When cubic gallium antimonide (F-43m, cubic) (in shear on (110) along [001], other stresses relaxed) is calculated with r²SCAN, the minimum Ga–Sb distance at maximum stress among atoms that are neighbors in the unstrained crystal is 2.62 angstrom and the maximum Ga–Sb bond length at peak stress (bonds as defined in the unstrained crystal) is 2.91 angstrom.